compound & case & functional & remark & log10 k for the surface reaction of the adsorbed reactant (k in s⁻¹, 300 °C) & log10 k for the surface reaction of the adsorbed reactant (k in s⁻¹, 400 °C) \\
\hline
α-cristobalite SiO2(101) with a single-silanol density of 4.9 nm⁻² & reaction Sn-O-H* + InMe3 → Sn-O-InMe2* + CH4 (next cycle's ligand exchange; following O-H* + SnCl4 → O-SnCl3* + HCl and then O-SnCl3* + H2O → O-SnCl2(OH)* + HCl and then O-SnCl2(OH)* + H2O → O-SnCl(OH)2* + HCl and then O-SnCl(OH)2* + H2O → O-Sn(OH)3* + HCl; the grafted Sn is bonded to one O and one OH of the surface), A_cell = 1.63 nm² & transition-state theory on HSE06-D3(BJ)//r2SCAN+rVV10 & r2SCAN+rVV10 missed its lab check on barriers; other bonds change too; the starting surface has a lower form & 6.9 & 7.6 \\